First-principles data

Crystal & System & Functional & Remark & Result \\
\hline
Hf0.5Zr0.5O2:(Y,Ta) in the polar Pca2₁ phase, on 12.5% and 12.5% of cation sites respectively & no applied stress, one quasirandom Hf12Zr12Y4Ta4O64 supercell, single-domain homogeneous reversal by way of the T phase (P4_2/nmc) & GGA-PBEsol & not checked against measurements & activation barrier for ferroelectric switching 41.5 meV per formula unit; energy of the polarization-reversed state with respect to the starting state, for a fixed dopant arrangement -2.9 meV per formula unit; ½ΔP on switching, c-axis component 53.2 μC/cm2 \\
polar orthorhombic (space group No. 29) Hf0.5Zr0.5O2 with Sc on 6.25% of cation sites, compensating V_O on 1.56% and uncompensated V_O on 1.56% of O sites & zero external stress, single Hf15Zr15Sc2O62 SQS cell, lowest-lying free (unconstrained) switching path found, 32-f.u. cell & r²SCAN & not checked against measurements; its saddle is one of uniform reversal; a path that begins at a vacancy wasn't tried & activation barrier for ferroelectric switching 37.0 meV per formula unit \\
polar orthorhombic (space group No. 29) Hf0.5Zr0.5O2 with Al on 6.25% of cation sites, compensating V_O on 1.56% and uncompensated V_O on 3.12% of O sites & zero external stress, single Hf15Zr15Al2O61 SQS cell, lowest-lying free (unconstrained) switching path found, 32-f.u. cell & LDA & not checked against measurements; the saddle is unconfirmed; a path that begins at a vacancy wasn't tried & activation barrier for ferroelectric switching 64.4 meV per formula unit \\
polar orthorhombic (Pca21) HfO2 with Sc on 3.12% of the cation sites and Nb on 3.12% of the cation sites & stress-free, one quasi-random Hf30ScNbO64 cell, uniform polarization reversal through the tetragonal structure & GGA-PBEsol & not checked against measurements & activation barrier for ferroelectric switching 75.2 meV per formula unit; energy of the polarization-reversed state with respect to the starting state, for a fixed dopant arrangement -0.2 meV per formula unit; ½ΔP on switching, c-axis component 54.6 μC/cm2 \\
polar o-ZrO2 with 6.25% of the cations replaced by Ge & (111) layer, -1% biaxial strain, one quasi-random Zr30Ge2O64 structure, lowest polarization-inversion path found with no constraint on the path, 32 formula units & LDA & not checked against measurements; the path passes a structure below both polar states & activation barrier for ferroelectric switching 3.2 meV per formula unit \\
vacancy-compensated Mg-doped Pca2₁ ZrO2, Mg on 3.12% of cation sites and vacancies on 1.56% of O sites & (111) film, -2% biaxial strain, Zr31MgO63 SQS cell, homogeneous polarization switching via the tetragonal phase & GGA-PBEsol & not checked against measurements; probably an upper bound & activation barrier for ferroelectric switching 25.2 meV per formula unit \\
Y–Gd co-doped polar o-phase Hf0.5Zr0.5O2 (Pca2_1) with Y on 3.12% and Gd on 3.12% of cation sites, compensated by vacancies on 1.56% of O sites & no applied stress, one quasirandom Hf15Zr15YGdO63 supercell, single-domain homogeneous reversal by way of the T phase (P4_2/nmc) & GGA-PBEsol & not checked against measurements & activation barrier for ferroelectric switching 46.5 meV per formula unit; energy of the polarization-reversed state with respect to the starting state, for a fixed dopant arrangement 17.6 meV per formula unit; ½ΔP on switching, c-axis component 49.3 μC/cm2 \\
Sr and Sn co-doped wurtzite GaN (25% and 25% of cation sites, respectively) & zero external stress, single Ga24Sr12Sn12N48 SQS cell, lowest-lying free (unconstrained) switching path found, 48-f.u. cell & GGA-PBEsol & not checked against measurements; a structure has almost no gap, so the k-mesh may be too coarse & activation barrier for ferroelectric switching 42.6 meV per formula unit \\
Mg and Ta co-doped wurtzite AlN (16.7% and 8.33% of cation sites, respectively) & (0001) layer, +3% biaxial strain, one quasi-random Al36Mg8Ta4N48 structure, lowest polarization-inversion path found with no constraint on the path, 48 formula units & r²SCAN & not checked against measurements & activation barrier for ferroelectric switching 65.6 meV per formula unit \\
polar orthorhombic (Pca21) HfO2 with Cd on 6.25% of the cation sites and compensating vacancies on 3.12% of the O sites & stress-free, one quasi-random Hf30Cd2O62 cell, lowest unconstrained path found for polarization reversal in 32 formula units & r2SCAN+rVV10 & not checked against measurements & activation barrier for ferroelectric switching 30.5 meV per formula unit \\
wurtzite ZnO doped with 66.7% Mg on the cation sites & (0001) layer under equibiaxial strain of +2%, one Mg32Zn16O48 special quasi-random cell, domain-wall-free polarity inversion through the h-BN-like layered structure & GGA-PBEsol & not checked against measurements & activation barrier for ferroelectric switching 37.7 meV per formula unit; energy of the polarization-reversed state with respect to the starting state, for a fixed dopant arrangement -0.3 meV per formula unit \\
wurtzite AlN doped with 16.7% Gd on the cation sites & (0001) layer, -1% biaxial strain, one quasi-random Al40Gd8N48 structure, lowest polarization-inversion path found with no constraint on the path, 48 formula units & LDA & not checked against measurements & activation barrier for ferroelectric switching 67.9 meV per formula unit \\